Q: What does binary-encounter-Bethe (BEB) theory on G0W0 levels//ωB97X-D3(BJ) give for gaseous VH (name: vanadium monohydride) (remark: not checked against measurements)?
A: The maximum total electron-impact ionization cross section is 5.81 Å² and the electron ionization (EI) cross-section peak energy is 63 eV.

Q: What does r2SCAN meta-GGA give for C at a vacancy trap site in hexagonal rhenium (Re) (P6₃/mmc) (C next to 5 Re)?
A: The d_min(C-Re) is 2.02 Å and the distance from C to the nearest ideal Re lattice site (vacant) is 1.75 Å.

Q: What does HSE06 hybrid DFT give for the (Al_Hf + Al_Hf) complex in monoclinic hafnium oxide (net spin 1 μB at charge +1 and 0 μB at charge 0) (remark: the same atoms are lower as another defect; the host also self-traps holes; such energies were too low in their lab check)?
A: The vertical photoionisation energy for hole release from charge state +1 is 2.40 eV.

Q: What does r2SCAN on HSE06 geometries give for the Mn_Ti defect in tetragonal strontium titanate (I4/mcm) (charge -2, spin 5/2, about Ci symmetry, nucleus: Ti with 6 O at 1.81 to 2.03 Å, 3.88 Å from the atom with the most spin, mean of 4 alike) (remark: some of the distortion may be the host's own)?
A: The atomic spin population (Voronoi partitioning) is 0.044 electrons.

Q: What does r2SCAN + harmonic transition-state theory give for an additional C atom in a-Ti₃₅Al₁₅N₅₀ (mean over cells, no tunneling) (remark: not checked against measurements; the glass itself settled at a saddle, which makes this unsure; a most stable site has a host atom moved to another place, and a lower one may have been missed; mostly host atoms move at a saddle, so the prefactor is poor; a site's energy may be too low, if the glass itself settled; an unconverged hop may be higher; the glass itself settled at a site, which makes this unsure; for H in metallic glasses such barriers are mostly above the measured ones; a learned potential made the glass; may be off by several orders of magnitude)?
A: The log10 diffusivity (m²/s, 25 °C) is -65.9, the log10 diffusivity (m²/s, 100 °C) is -54.0 and the log10 diffusivity (m²/s, 400 °C) is -32.9.

Q: What does r2SCAN+rVV10 give for one Zn atom on free-standing monolayer GaS with one S vacancy in the upper face (remark: this method missed its lab check; may not be converged; a lower state that displaces an atom of the sheet isn't counted)?
A: The binding energy at the most stable site, relative to the free atom (positive = bound) is 0.47 eV, the formation energy at the most stable site, referenced to bulk Zn is 1.22 eV and the energy at the most stable site relative to an adatom on the pristine sheet is -0.35 eV.

Task: estimate the harmonic transition-state theory on optB88-vdW//rev-vdW-DF2 result for the elementary step Al(CH₃)₂Cl₂* + RuCl(CO)₃* → Ru(CH₃)Cl(CO)₃* + Al(CH₃)Cl₂* on Al/Ru-terminated RuAl(110) (remark: the same calculation in rev-vdW-DF2 missed its lab check on barriers; the barrier may be far too high, as the path may not begin at the reactant's lowest pose; the path may not begin at the reactant's pose).
Answer: log10 of the reverse reaction rate per site in s⁻¹ at unit coverages and 300 °C -8.4

Q: What does r2SCAN meta-GGA give for Cl trapped at a vacancy in Hf (P63/mmc) (Cl next to 5 Hf) (remark: not checked against measurements)?
A: The vacancy trapping energy of interstitial chlorine neglecting zero-point energy (positive when trapping is favorable) is 1.13 eV and the ZPE-corrected binding energy of interstitial chlorine to the vacancy (positive for attraction) is 1.14 eV.